When niobium diphosphide (NbP2) (C2/m) (+3.6% uniaxial strain along [010]) is calculated with AM05, the E_strain is 14.02 meV atom⁻¹ and the longitudinal stress in uniaxial tension (+) or compression (−) is 7.844 GPa.
When InO6SbTe (P312) is calculated with hybrid DFT (HSE06), the ΔEf is -1.1 eV per atom.
We ran rVV10 on MoNbS6V (Cm) (-2% biaxial strain in the (001) plane) (remark: without LO-TO splitting) and found that its ω_max(Γ) is 415 cm-1.
We ran MACE-MPA-0 (machine-learned potential) on GeSi2VW2 (Cmmm) and found that its volume per atom is 14 Å^3/atom.
We ran DFT-PBEsol on CsF6RbTe (P3) and found that its softest optical mode frequency at q = 0 (negative if unstable) is 39.44 cm-1.
We ran MACE-MPA-0 (machine-learned potential) on BGa3P4 (R3m) (at 5 GPa) and found that its volume per atom is 18 Å^3/atom.
When V2Se (P4/nmm) is calculated with rVV10, the volume per atom is 16 Å^3/atom.
When Sb3Se2 (R-3m) (-2.4% biaxial strain in the (0001) plane) is calculated with DFT (r2SCAN), the volume per atom is 28 Å^3/atom.